DFT results

PBEsol run on MoHf5C4 (P-3m1), under an applied pressure of 6 GPa finished: (V − V0)/V0 = -3.490 %
PBEsol run on AgCsO (I4/mmm), under an applied pressure of 2 GPa finished: (V − V0)/V0 = -7.005 %
PBE run on alpha-magnesium dihydride, under an applied pressure of 4 GPa finished: (V − V0)/V0 = -6.949 %
PBE run on Ga3PSb2 (P3m1), at 4.5 GPa finished: (V − V0)/V0 = -7.057 %
PBEsol run on BaAl2SnO6 (P4/mmm), at 4 GPa finished: (V − V0)/V0 = -2.168 %
r2SCAN run on ordered W0.5Mo0.5O3 (P4/nmm), under an applied pressure of 5 GPa finished: (V − V0)/V0 = -3.267 %
PBEsol run on InPd2Ni2Au2Ge (P3m1), under an applied pressure of 3 GPa finished: (V − V0)/V0 = -1.907 %
rev-vdW-DF2 run on InCaNH2 (P-6m2), under an applied pressure of 1 GPa finished: (V − V0)/V0 = -7.221 %